| compound | symmetry | system | functional | remark | spacing of the Rh-Rh neighbours stretched most by the load at 12% strain in tension [angstrom] | spacing of the Rh-Rh neighbours stretched most by the load at 15% strain in tension [angstrom] | spacing of the Rh-Rh neighbours stretched most by the load at 18% strain in tension [angstrom] | spacing of the Rh-Rh neighbours stretched most by the load at 21% strain in tension [angstrom] | spacing of the Rh-Rh neighbours stretched most by the load at 24% strain in tension [angstrom] | spacing of the Rh-Rh neighbours stretched most by the load at 27% strain in tension [angstrom] |
|---|---|---|---|---|---|---|---|---|---|---|
| Rh | Fm-3m | under uniaxial strain perpendicular to (100), in-plane lattice parameters fixed | r2SCAN | run without spin, though a magnetic state lies lower at the highest stress; past the first instability in r2SCAN | 2.853 | 2.896 | 2.939 | 2.983 | 3.027 | 3.071 |